According to PBE0@PBE, a nanosheet of cadmium chloride (CdCl<sub>2</sub>) has a calculated smallest valence-to-conduction band gap at the same k-point of 6.171 eV. According to PBEsol, Na<sub>6</sub>Cl<sub>5</sub>I (Cmmm) (biaxial ε<sub>∥</sub> = +0.5%, (001) plane) has a calculated smallest valence-to-conduction band gap at the same k-point of 4.439 eV. According to GW (G0W0 from PBE), YAlN<sub>2</sub> (P-4m2) has a calculated smallest valence-to-conduction band gap at the same k-point of 3.262 eV. According to HSEsol, a sheet of ScAsSe2Te has a calculated smallest valence-to-conduction band gap at the same k-point of 0.605 eV. According to HSE06@PBE, CsSr<sub>2</sub>AsCl<sub>2</sub> (P-6m2) (strained +0.75% in shear between [0001] and [1-100]) has a calculated smallest valence-to-conduction band gap at the same k-point of 1.170 eV. At the GW (G0W0 from PBE) level, rock-salt CaSe (Fm-3m) shows a calculated smallest valence-to-conduction band gap at the same k-point of 4.419 eV. Experiment gives CaSe (Fm-3m) a smallest direct gap of 4.9 eV (NaCl structure, 2 K, at X). According to PBE0@PBE, ordered Ge<sub>0.5</sub>Si<sub>0.5</sub>O<sub>2</sub> (I-4) (-3% [100] uniaxial strain, lateral dimensions fixed) has a calculated smallest valence-to-conduction band gap at the same k-point of 7.412 eV. According to PBE0@PBE, MgGeAs2 (Pna21) has a calculated smallest valence-to-conduction band gap at the same k-point of 2.159 eV.